First-principles data

| Crystal | Space group | Method | Result |
|---|---|---|---|
| ScTi₂SnC | P4/mmm, No. 123 | DFT-r2SCAN | ρλ along the worst axis 31.9 ×10⁻¹⁶ Ω m²; spin polarization of the current -13 % |
| Ho₂SiAt₂ | R3̄m, No. 166 | r2SCAN+rVV10 | conduction-band density-of-states effective mass 1.5 m₀; effective density of states in the conduction band at 300 K 4.8e+19 cm^-3; spacing of the two lowest CBs 2.62 eV; effective mass of a hole (m*_h) 0.66 m₀; m*_DOS,h 1.4 m₀; valence-band effective DOS at 300 K 4.1e+19 cm^-3 |
| K₃Nb(O₂)₄ | I4̄2m, No. 121 | DFT-HSE06 | calculated E_g^dir 4.77 eV; calculated fundamental gap including spin–orbit effects 4.63 eV |
| KCr2O4 | P2/m | r2SCAN+U | imaginary part of the interband dielectric function at 3 eV 0.03; imaginary part of the interband dielectric function at 5 eV 4.6 |
| AuInSe₂ | P4̄2₁m, No. 113 | r2SCAN+rVV10 | mean Au Bader volume 28.0 Å3; mean In Bader volume 19.4 Å3; mean Se Bader volume 29.9 Å3 |
| La₈MgCu₂ | C2/m, No. 12 | DFT-r2SCAN | absorption cross section per particle volume (C_abs/V) for a small sphere immersed in water, 400 to 700 nm 19 μm²/μm³; absorption cross section per particle volume (C_abs/V) for a small sphere immersed in water, 700 to 1350 nm 3.9 μm²/μm³ |
| CuCrS₂ | R3m, No. 160 | DFT-r2SCAN | abs(C_Q) for Cr 0.210 MHz; highest ν_NQR(Cr) 0.105 MHz |
| C₉H₁₂N₄O₃ | P1̄, No. 2 | r2SCAN+rVV10 | conduction-band density-of-states effective mass 11 m₀; effective density of states in the conduction band at 300 K 9.5e+20 cm^-3; spacing of the two lowest CBs 0.01 eV; effective mass of a hole (m*_h) 23 m₀; m*_DOS,h 13 m₀; valence-band effective DOS at 300 K 1.2e+21 cm^-3 |
| LiCa₂CoH₆ | Fm3̄m, No. 225 | DFT-r2SCAN | conduction-band density-of-states effective mass 9.0 m₀; effective density of states in the conduction band at 300 K 6.8e+20 cm^-3; CB1–CB2 separation within the CBM spin channel 0.00 eV; effective mass of a hole (m*_h) 0.70 m₀; m*_DOS,h 1.1 m₀; valence-band effective DOS at 300 K 2.7e+19 cm^-3 |
| ScRuCuZn | Pmmm, No. 47 | DFT-r2SCAN | real part of the dielectric function at 633 nm -1.4; imaginary relative permittivity (2nk) at 633 nm 30 |
| NiRh₂Pt₆ | C2/m, No. 12 | DFT-r2SCAN | C11 365 GPa; C12 205 GPa; C13 166 GPa; C22 345 GPa; C23 201 GPa; C33 381 GPa |
| Fe₂O(SO₄)₂ | C2/m, No. 12 | r2SCAN+U | maximum spin moment within an atomic sphere 3.98 Bohr magnetons |
| SrMgZn₁₇ | R3m, No. 160 | DFT-r2SCAN | abs(C_Q) for Mg 0.847 MHz; highest ν_NQR(Mg) 0.254 MHz |
| RbTcF₆ | R3̄m, No. 166 | DFT-r2SCAN | magnetization M 0.2 μB per atom |
| Ag2TiF6 | P42/mnm | DFT-HSE06 | calculated VBM–CBM gap 4.2 eV |
| Sr2Ag2USe5 | C2/m | r2SCAN+rVV10 | conduction-band density-of-states effective mass 6.6 m₀; effective density of states in the conduction band at 300 K 4.2e+20 cm^-3; CB1–CB2 separation within the CBM spin channel 0.23 eV; effective mass of a hole (m*_h) 1.6 m₀; m*_DOS,h 2.6 m₀; valence-band effective DOS at 300 K 1.1e+20 cm^-3 |